First-principles data

At the HSE06 on r2SCAN+rVV10 geometries level, a free-standing (100) film of 6 cation layers cut from rutile (P42/mnm) TiO2 (in-plane lattice relaxed, with areas as cut, bare) (remark: this method missed its lab check; the k-mesh can miss a band edge) shows an ionisation energy (from the bulk band edge, mean of both faces) of 8.50 eV.
According to transition-state theory on RPBE with PBEsol's prefactor, a single Au atom adsorbed on Ti(0001) (remark: the same calculation in r2SCAN+rVV10 missed its lab check on barriers) has a rate per path of hopping in the easiest direction (25 °C) of 3.6e+10 s⁻¹ and a rate per path of hopping in the easiest direction (100 °C) of 7.7e+10 s⁻¹.
At the r2SCAN+rVV10 level, B-doped layered hexagonal Ga₀.₇₅Sc₀.₂₅N (4.17% of cation sites, layers held flat) (stress-free, one quasi-random Ga34Sc12B2N48 cell) (remark: not checked against measurements) shows an energy relative to the wurtzite phase of 252.6 meV per formula unit.
According to r2SCAN+rVV10//rev-vdW-DF2, the reaction (Cp)* → cyclo[CCHCHCHCH]* + H* on Ru(10-11) (remark: the same calculation in rev-vdW-DF2 missed its lab check) has an activation barrier from the adsorbed reactant of 0.68 eV.
According to DFT-LDA, zinc- and tantalum-codoped wurtzite AlN, with 33.3% and 16.7% of cation sites occupied, respectively (stress-free, one quasi-random Al24Zn16Ta8N48 cell, uniform polarization reversal through the layered hexagonal structure) (remark: not checked against measurements) has a switching barrier of 102.5 meV per formula unit, an energy of the reversed state relative to the start, with the dopants left in place of -12.7 meV per formula unit and a spontaneous polarization (half the charge switched along c) of 118.2 μC/cm².
At the r2SCAN+rVV10//rev-vdW-DF2 level, the reaction Ir(EtCp)(chd)(g) + 9/2 CH3CH2OH(g) → Ir(s) + 9/2 CH3CHO(g) + 13/2 C2H4(g) (chd: 1,3-cyclohexadiene) (remark: this method missed its lab check, putting depositions too far uphill) shows an electronic reaction energy of 5.74 eV, a reaction free energy with each gas at 1 bar (200 °C) of 0.32 eV, a reaction free energy with each gas at 1 bar (300 °C) of -0.65 eV and a reaction free energy with each gas at 1 bar (400 °C) of -1.61 eV.
At the rev-vdW-DF2//r2SCAN+rVV10 level, the reaction O-AlMe2* + H2O + H2O → O-AlMe(OH)* + CH4 + H2O (co-reactant's ligand exchange; following O-H* + AlMe3 → O-AlMe2* + CH4; the grafted Al is bonded to one O and one OH of the surface) on α-cristobalite SiO2(101) with 4.9 single silanols per nm² (1.63 nm² cell) (remark: r2SCAN+rVV10 missed its lab check on barriers) shows a transition-state energy (relative to the separated reactants) of -0.82 eV, a reverse barrier (from the adsorbed products) of 1.28 eV and an overall barrier (largest rise from any state to a later one, desorption included) of 0.57 eV.
At the ωB97M-V//ωB97X-D3(BJ) level, ion-pair production in the gas phase (e + RuS₂ → RuS⁺ + S⁻ + e) (remark: not checked against measurements; unsure, as CCSD(T) disagrees; a ground state's spin is unsure) shows a thermochemical threshold energy at 0 K of 9.62 eV.
According to CCSD(T)//ωB97X-D3(BJ), gaseous H2CS (name: thioformaldehyde) (remark: not checked against measurements) has a vertical electron affinity of 0.18 eV, an adiabatic electron affinity of 0.46 eV and an anion vertical detachment energy of 0.53 eV.
At the r2SCAN+rVV10//rev-vdW-DF2 level, CH₃C(CH₃)O_ads → CH₃CCH₃_ads + O_ads on aluminum-terminated Al₃Ti(110) (remark: the same calculation in rev-vdW-DF2 missed its lab check) shows an activation barrier from the adsorbed reactant of 0.21 eV and an energy of the transition state relative to the gas-phase reactant of -1.01 eV.
According to HSE06 hybrid DFT, the Zn vacancy complexed with an Al-on-Zn substitution in monoclinic IGZO (InGaZnO₄) in P2/m (with its cations ordered, in its lowest form at each charge) (remark: not checked against measurements) has a change in formation energy at a hydrostatic volume change of -1.5% (charge -1, Fermi level at the valence band top) of -126 meV, a change in formation energy at a hydrostatic volume change of +1.5% (charge -1, Fermi level at the valence band top) of 104 meV, a change in formation energy at -2% biaxial strain in the (001) plane (charge -1, Fermi level at the valence band top) of -12 meV, a change in formation energy at +2% biaxial strain in the (001) plane (charge -1, Fermi level at the valence band top) of -44 meV, a change in formation energy at -1% strain under uniaxial stress along [100] (charge -1, Fermi level at the valence band top) of -7 meV and a change in formation energy at +1% strain under uniaxial stress along [100] (charge -1, Fermi level at the valence band top) of 4 meV.
At the binary-encounter-Bethe (BEB) theory on Hartree-Fock orbitals with an ωB97M-V threshold level, gaseous ZnMe2(OMe2) (name: (dimethyl ether)dimethylzinc) (remark: not checked against measurements) shows a total electron-impact ionization cross section at 10 eV of 0.207 Å², a total electron-impact ionization cross section at 12 eV of 0.689 Å², a total electron-impact ionization cross section at 15 eV of 2.00 Å², a total electron-impact ionization cross section at 20 eV of 5.29 Å², a total electron-impact ionization cross section at 30 eV of 10.4 Å² and a total electron-impact ionization cross section at 50 eV of 14.9 Å².